crystal, theory, remark, top optical phonon [cm⁻¹]
alpha-zirconium(IV) sulfate, r²SCAN, without LO-TO splitting, 1357